MACE-MPA-0 (machine-learned potential) predicts that neutral gallium on the antimony site (Ga(Sb)) (site 2 of 3) in AlGa4As2Sb3 (No. 8) (pure-element reservoirs, 30-atom supercell) has a formation energy of 0.75 eV.
LDA gives a neutral S vacancy (site 1 of 2) in AgS2 (P2/c) (24-atom cell, Ag-rich) (remark: doubtful: it includes the strain energy of another functional's geometry) a formation energy of 1.68 eV.
HSE06 predicts that neutral strontium on the calcium site (Sr(Ca)) in Ca2SrTeO6 (No. 148) (pure-element reservoirs, 40-atom supercell) (remark: doubtful: it includes the strain energy of another functional's geometry) has a formation energy of 0.10 eV.
SevenNet-0 (machine-learned potential) predicts that a neutral Ni vacancy in Hf2ZrNi4Si4 (C2/m) (33-atom cell, from the pure elements) has a formation energy of 1.53 eV.
MACE-MPA-0 (machine-learned potential) gives a neutral oxygen-site vacancy (V(O)) (site 1 of 4) in CuMg7O8 (No. 123) (pure-element reservoirs, 64-atom supercell) a formation energy of 5.20 eV.
r2SCAN+rVV10 predicts that a neutral Ni-on-Fe antisite (next to 4 Fe, 4 Ni and 4 Pd) in Fe3PtPdNi3 (P4mm) (32-atom cell, from the pure elements) has a formation energy of 0.23 eV.
PET-MAD-S 1.6 (machine-learned potential) predicts that neutral magnesium on the yttrium site (Mg(Y)) in CuAu2Y3Mg3 (No. 157) (pure-element reservoirs, 27-atom supercell) has a formation energy of 0.77 eV.
GGA-PBEsol predicts that a neutral S vacancy (site 3 of 4) in Cd7S4Se3 (R3m) (42-atom cell, from the pure elements) has a formation energy of 2.70 eV.